{"formula": "β-MgSO4", "xc": "NEVPT2", "Ni(II) ³T2 crystal-field band energy [eV]": 0.75, "position of the ³A_2(³F) → ³T_1(³F) band of Ni²⁺ [eV]": 1.37, "energy of the ³T_1(³P) absorption band of Ni²⁺ [eV]": 3.07}
{"formula": "MgPdTeO6", "sg": "Pnc2", "xc": "NEVPT2", "Ni(II) ³T2 crystal-field band energy [eV]": 1.16, "position of the ³A_2(³F) → ³T_1(³F) band of Ni²⁺ [eV]": 1.96, "energy of the ³T_1(³P) absorption band of Ni²⁺ [eV]": 3.54}
{"formula": "MgV2O6", "sg": "C2/m", "xc": "NEVPT2", "Ni(II) ³T2 crystal-field band energy [eV]": 0.90, "position of the ³A_2(³F) → ³T_1(³F) band of Ni²⁺ [eV]": 1.57, "energy of the ³T_1(³P) absorption band of Ni²⁺ [eV]": 3.22}